Calculated properties

[DFT-r2SCAN] Si dangling bond (backed by three O) with B in place of the Si near the interface of SiO2 on Si0.75Ge0.25(110) strained to Si, 4.3 Å into the amorphous SiO2 from interface 2 (remark: one site in one model; shallow levels aren't counted): charge state stable throughout the band gap of Si₀.₇₅Ge₀.₂₅ = 0.00 e
[DFT-HSE06] Si dangling bond (backed by one Ge, one O and one Si) with added OH near the interface of HfO2/SiO2 on Si0.75Ge0.25(001) strained to Si, 0.6 Å into the Si0.75Ge0.25 from interface 1, the upper (001) face of Si0.75Ge0.25 against SiO2 (remark: one site in one model; shallow levels aren't counted; a lower structure may be missing): charge state stable throughout the band gap of Si₀.₇₅Ge₀.₂₅ = 0.00 e